First-principles data

At the DFT (r2SCAN) level, Ti4PdCu (P4/mmm) shows a ΔHf of -0.28 eV atom⁻¹. According to r²SCAN+rVV10, Cd2Ga2Se5 (P21) has a crystal density of 5.44 g/cm^3, an energy relative to the most stable decomposition products of 5 meV atom⁻¹ and an E_coh of 3.20 eV atom⁻¹. At the r²SCAN+rVV10 level, Hg3S2F2 (I213) shows a bulk modulus of 48 GPa. According to r²SCAN+U, Li5Fe7O12 (P2/m) has a ΔHf of -1.84 eV atom⁻¹. At the PBEsol+DMFT at 600 K with a fixed double counting level, Cu2Sb-type MnAlGe shows a magnetic-ion contribution to the states at the poorer edge of the DMFT gap (0 if there is no gap or a wide band sets it) of 0.00 %. At the DFT (PBEsol) level, Heusler MgNi2In(110) surface (Fm-3m) (NSP calculation) shows a work function Φ of 4.32 eV. According to r²SCAN+rVV10, the (012) surface of KCuSe2 (Pmmm) has an E_surf of 0.38 J/m². According to PBEsol+DMFT at 600 K with a fixed double counting, Mn5Ga6 (C2/m) has a magnetic-ion contribution to the states at the poorer edge of the DMFT gap (0 if there is no gap or a wide band sets it) of 0.00 %. At the DFT (r2SCAN) level, orthorhombic Bi2SiO5 (Cmc21) shows a V/N of 14.0 A^3/atom. At the DFT (r2SCAN) level, Mg3AlN (Pm-3m) shows a bulk modulus of 79 GPa. According to r²SCAN+rVV10, Cd3TeSe2 (Cc) has a modulus of rigidity (G) of 14 GPa and an elastic modulus of 39 GPa. At the DD-RSH-CAM with spin-orbit coupling level, gamma-In2Se3 (P61) shows a calculated VBM–CBM gap of 2.24 eV. When In2Se3 (P61) is measured, the band gap is 1.81 eV (γ).